| Compound | Space group | Functional | Result |
|---|---|---|---|
| trigonal Mg2Sc | P-3m1 | r2SCAN | volume 24 Å³ per atom |
| AlP, doped with 10^16.4 cm⁻³ Zn, grown at 550 °C with anion share 0.8 and 10^−3.5 bar of hydrogen, annealed at 350 °C | - | VASP (PBEsol with hybrid band edges) | log10 of the holes per cm³ 15.23; log10 of the compensating charge per cm³ 16.28; supersaturation -0.147 eV |